Computed values

| Compound | Space group | System | Method | E_surf [J/m^2] |
|---|---|---|---|---|
| Ir2 Lu5 | C2/c | (001)-oriented surface, film thickness 10.4 Å | PET-MAD-S 1.6 (machine-learned potential) | 1.52 |
| As2 Ca2 Cd1 | Cmc2₁ | (100)-oriented surface, film thickness 8.6 Å | r2SCAN | 0.99 |